Computed values

Within r2SCAN, SrNaIn2 (Fm-3m, No. 225) (uniaxial strain ε = -2.4% along [110]) is found to have a lowest zone-center optical phonon frequency (negative if imaginary) of 52.76 1/cm. When unstrained TiO2 (anatase, I41/amd) is measured, the electronic permittivity is 6.25 (single crystal, from square of refractive index), the refractive index is 2.52 and the size of the birefringence is 0.073 (at 589 nm, uniaxial negative). anatase TiO2 (I41/amd, No. 141) ((001) in-plane biaxial strain of +1.2%) was studied in PBE, where its lowest zone-center optical phonon frequency (negative if imaginary) equals 87.34 1/cm, its average ε∞ equals 6.758, its mean long-wavelength refractive index equals 2.600 and its birefringence (ne − no) equals -0.093.